{"formula": "Ba2SnTiO6", "sg": "Amm2", "case": "neutral Ti interstitial, 30-atom cell", "xc": "PBE", "largest displacement of a host atom [Å]": 1.939}
{"formula": "SnCdTe2", "sg": "No. 166", "case": "neutral Sn_i, 28-atom simulation cell", "xc": "PBEsol", "largest displacement of a host atom [Å]": 0.882}
{"formula": "SrCa3Pb12", "sg": "Im-3m", "case": "neutral N interstitial, 32-atom cell", "xc": "PBE", "largest displacement of a host atom [Å]": 0.061}
{"formula": "NaBiF6", "sg": "No. 225", "case": "neutral Bi_i, 32-atom simulation cell", "xc": "r²SCAN", "largest displacement of a host atom [Å]": 0.454}
{"formula": "ordered W0.5Mo0.5Te2", "sg": "No. 187", "case": "neutral F_i, 24-atom simulation cell", "xc": "rev-vdW-DF2", "largest displacement of a host atom [Å]": 0.181}
{"formula": "Li2TaNbO6", "sg": "No. 146", "case": "neutral F_i, 40-atom simulation cell", "xc": "PBE", "largest displacement of a host atom [Å]": 0.258}
{"formula": "BaTiO3", "sg": "No. 6", "case": "neutral H_i, 30-atom simulation cell", "xc": "PBEsol", "largest displacement of a host atom [Å]": 0.260}
{"formula": "ordered Sc0.5Al0.5N", "sg": "No. 156", "case": "neutral Al_i, 36-atom simulation cell", "xc": "PBEsol", "largest displacement of a host atom [Å]": 0.463}
{"formula": "C49 HfSi2", "sg": "No. 63", "case": "neutral O_i, 30-atom simulation cell", "xc": "PBEsol", "largest displacement of a host atom [Å]": 0.312}
{"formula": "Ti2TaWN2", "sg": "No. 99", "case": "neutral Vac_Ti (site 1 of 2), 24-atom simulation cell", "xc": "PBEsol", "largest displacement of a host atom [Å]": 0.189}
{"formula": "SnSi2", "sg": "No. 12", "case": "neutral Cu_i, 36-atom simulation cell", "xc": "PBE", "largest displacement of a host atom [Å]": 0.076}
{"formula": "PbSiGe2", "sg": "No. 1", "case": "neutral H_i, 32-atom simulation cell", "xc": "r²SCAN", "largest displacement of a host atom [Å]": 0.533}
{"formula": "InGaAl2N4", "sg": "No. 111", "case": "neutral N_i, 64-atom simulation cell", "xc": "r²SCAN", "largest displacement of a host atom [Å]": 0.758}
{"formula": "beta-SiC", "case": "neutral F_i, 54-atom simulation cell", "xc": "LDA", "largest displacement of a host atom [Å]": 0.090}
{"formula": "rhombohedral Sb", "case": "neutral O_i, 32-atom simulation cell", "xc": "PBEsol", "largest displacement of a host atom [Å]": 0.489}
{"formula": "TaNbGa6", "sg": "C2/m", "case": "neutral H interstitial, 24-atom cell", "xc": "PBE", "largest displacement of a host atom [Å]": 0.133}
{"formula": "HfZrO4", "sg": "P-4m2", "case": "neutral Zr interstitial, under -0.75% of biaxial strain in the (001) plane, 24-atom cell", "xc": "LDA", "largest displacement of a host atom [Å]": 0.242}
{"formula": "diamond cubic Si", "sg": "No. 227", "case": "neutral F_i, 32-atom simulation cell", "xc": "PBE", "largest displacement of a host atom [Å]": 0.596}
{"formula": "L12 MnZn3", "case": "neutral O_i, 32-atom simulation cell", "xc": "PBE", "remark": "not the ground state", "largest displacement of a host atom [Å]": 0.240}
{"formula": "Pb4SnS4Te", "sg": "No. 8", "case": "neutral Te_i, 30-atom simulation cell", "xc": "PBEsol", "largest displacement of a host atom [Å]": 0.949}
{"formula": "NbZrO4", "sg": "No. 115", "case": "neutral Zr_i, 24-atom simulation cell", "xc": "PBEsol", "largest displacement of a host atom [Å]": 2.446}
{"formula": "HfZr2TiN4", "sg": "R3m", "case": "neutral B interstitial, 32-atom cell", "xc": "r²SCAN", "largest displacement of a host atom [Å]": 0.492}
{"formula": "HgAl2Se4", "sg": "I41/amd", "case": "neutral Cu interstitial, 28-atom cell", "xc": "PBE", "largest displacement of a host atom [Å]": 0.239}
{"formula": "Si3CGe2", "sg": "Cm", "case": "neutral Ge interstitial, 36-atom cell", "xc": "PBE", "largest displacement of a host atom [Å]": 0.987}
{"formula": "BiFe2AlO6", "sg": "No. 146", "case": "neutral Li_i, 40-atom simulation cell", "xc": "PBE", "largest displacement of a host atom [Å]": 0.336}
{"formula": "Si2CGe", "sg": "No. 115", "case": "neutral Ge_i, 32-atom simulation cell", "xc": "PBE", "largest displacement of a host atom [Å]": 1.145}
{"formula": "ordered CdS0.8Se0.2", "sg": "No. 160", "case": "neutral O_i, 30-atom simulation cell", "xc": "PBE", "largest displacement of a host atom [Å]": 0.626}
{"formula": "Cd3S2Te", "sg": "P3m1", "case": "neutral O interstitial, under -3% of biaxial strain in the (0001) plane (on the ordered crystal's own axes), 24-atom cell", "xc": "LDA", "largest displacement of a host atom [Å]": 0.301}
{"formula": "ThCr2Si2-type YIr2Si2", "case": "neutral N_i, 25-atom simulation cell", "xc": "r²SCAN", "largest displacement of a host atom [Å]": 0.436}
{"formula": "Rb2Li2SeS", "sg": "P21/m", "case": "neutral Se interstitial, 24-atom cell", "xc": "r²SCAN", "largest displacement of a host atom [Å]": 1.237}
{"formula": "ordered MoS1.5Se0.5", "sg": "No. 156", "case": "neutral O_i, 24-atom simulation cell", "xc": "PBE+D3(BJ)", "largest displacement of a host atom [Å]": 1.497}
{"formula": "ordered Ga0.25Al0.75N", "sg": "No. 156", "case": "neutral N_i, (0001)-oriented, in-plane biaxial strain of +3%, supercell size 32 atoms", "xc": "PBEsol", "largest displacement of a host atom [Å]": 0.765}